compound & space group & system & functional & remark & result \\
\hline
polar orthorhombic HfO2 & Pca21, no. 29 & La(Hf) defect, charge 0, spin 1/2, about C1 symmetry, nucleus: Hf with 7 O at 2.02 to 2.25 Å, 2.1 Å from the atom with the most spin, mean of 2 alike & r2SCAN on HSE06 geometries & a lower, rearranged state exists; the electron may be partly the host's own & local spin population from Voronoi analysis -0.010 electrons \\
4H-SiC & P63mc & interstitial Pt, 4H polytype, charge +1, spin 1/2, about C1 symmetry, nucleus: Pt with 3 C at 1.93 to 2.18 Å and 4 Si at 2.14 to 2.53 Å, part of the defect, 1.93 Å from the atom with the most spin & HSE & - & local spin population from Voronoi analysis 0.155 electrons; s-projected spin magnetization within the atom's PAW sphere -0.001 electrons; site-projected net spin of p character (PAW sphere) 0.002 electrons; d-orbital spin population in the atom's PAW sphere 0.152 electrons \\
ordered Hf0.5Zr0.5O2 & Pc, no. 7 & (C(O) + Ti(Hf)) complex, polar orthorhombic phase, Hf and Zr in alternate (001) planes, charge +1, spin 1/2, on the O site with 2 Hf and 1 Zr at a mean 2.11 Å, about C1 symmetry, nucleus: Hf with 6 O at 2.10 to 2.29 Å and 1 C at 2.29 Å, 2.29 Å from the atom with the most spin & DD-PBE0 on HSE06 geometries & this charge is never the stable one & local spin population from Voronoi analysis 0.055 electrons \\
Si & - & (Sn(Si) + Cr(i)) complex, charge +1, spin 5/2, about C2v symmetry, nucleus: Sn with 4 Si at 2.52 to 2.61 Å and 1 Cr at 2.84 Å, part of the defect, 2.84 Å from the atom with the most spin & HSE & - & local spin population from Voronoi analysis 0.048 electrons; s-projected spin magnetization within the atom's PAW sphere -0.002 electrons; site-projected net spin of p character (PAW sphere) 0.013 electrons; d-orbital spin population in the atom's PAW sphere 0.006 electrons; f component of the site's PAW-sphere spin magnetisation 0.001 electrons \\